wurtzite AlN, H(i)-v(N), charge +1, spin 1/2, about C1 symmetry, nucleus: Al with 4 N at 1.88 to 1.90 Å, 3.02 Å from the atom with the most spin by r2SCAN on HSE06 geometries (remark: this charge is never the stable one) => quadrupole coupling eQVzz/h of ²⁷Al -1.93 MHz, net spin on the atom (in its Voronoi cell) 0.006 electrons
alpha-Al2O3 (space group R-3c), Sb on Al's site, charge -3, spin 1/2, about C1 symmetry, nucleus: Al with 6 O at 1.82 to 1.99 Å, 4.65 Å from the atom with the most spin by PBEsol on HSE06 geometries (remark: this charge is never the stable one) => quadrupole coupling eQVzz/h of ²⁷Al -4.00 MHz, net spin on the atom (in its Voronoi cell) 0.009 electrons